Calculations on the gas-phase dissociative electron attachment e⁻ + Ir(MeCp)(CO) → Ir(CO)⁻ + MeCp with r²SCAN-D4//ωB97X-D3(BJ) (remark: not checked against measurements; a ground state's spin is unsure) yield a thermochemical threshold energy at 0 K of 1.93 eV.
Calculations on the gas-phase dissociative electron attachment e⁻ + CI3 → CI2 + I⁻ with CCSD(T)//ωB97X-D3(BJ) (remark: not checked against measurements) yield a thermochemical threshold energy at 0 K of -1.13 eV.
With ωB97M-V//ωB97X-D3(BJ), we obtain for dissociative electron capture by Al(NH₂)₂ in the gas phase giving Al(NH₂) + NH₂⁻ (remark: not checked against measurements) a thermochemical threshold energy at 0 K of 1.80 eV.
With ωB97M-V//ωB97X-D3(BJ), we obtain for the H⁻ + WHF₃⁺ ion-pair channel of gas-phase WH₂F₃ under electron impact (remark: not checked against measurements) a thermochemical threshold energy at 0 K of 10.01 eV.
With r²SCAN-D4//ωB97X-D3(BJ), we obtain for the process CuCl₂(g) + e⁻ → CuCl(g) + Cl⁺(g) + 2e⁻ (remark: not checked against measurements; the double hybrid and the other functionals disagree) a thermochemical threshold energy at 0 K of 16.23 eV.
Calculations on the gas-phase dissociative electron attachment e⁻ + Cu(NHMe) → Cu + NHMe⁻ with ωB97M-V//ωB97X-D3(BJ) (remark: not checked against measurements) yield a thermochemical threshold energy at 0 K of 1.77 eV.
Calculations on the gas-phase dissociative ionization e⁻ + SnHCl2 → SnHCl + Cl⁺ + 2 e⁻ with PBE0-D3(BJ)//ωB97X-D3(BJ) (remark: not checked against measurements) yield a thermochemical threshold energy at 0 K of 15.50 eV.
With r²SCAN-D4//ωB97X-D3(BJ), we obtain for the gas-phase dissociative electron attachment e⁻ + ZnEt2(NH3) → ZnEt(NH3)⁻ (as loosely held pieces) + C2H5 (remark: not checked against measurements) a thermochemical threshold energy at 0 K of 1.98 eV.
Calculations on the gas-phase dissociative electron attachment e⁻ + SiHCl2Br → SiCl2Br⁻ + H with PBE0-D3(BJ)//ωB97X-D3(BJ) (remark: not checked against measurements) yield a thermochemical threshold energy at 0 K of 0.76 eV.
With r²SCAN-D4//ωB97X-D3(BJ), we obtain for the gas-phase dissociative ionization e⁻ + Hnacnac → CH3NC(CH3)CHCCH3⁺ (rearranged) + NHMe + 2 e⁻ (parent molecule: N,N'-dimethyl-2,4-pentanediimine (enamine)) a thermochemical threshold energy at 0 K of 9.35 eV.
With ωB97M-V//ωB97X-D3(BJ), we obtain for the gas-phase dissociative ionization e⁻ + BMe(PH3) → BMe⁺ + PH3 + 2 e⁻ (remark: not checked against measurements; a ground state's spin is unsure) a thermochemical threshold energy at 0 K of 8.79 eV.
Calculations on the H⁻ + CH⁺ ion-pair channel of gas-phase CH₂ under electron impact with r²SCAN-D4//ωB97X-D3(BJ) (remark: not checked against measurements) yield a thermochemical threshold energy at 0 K of 14.96 eV.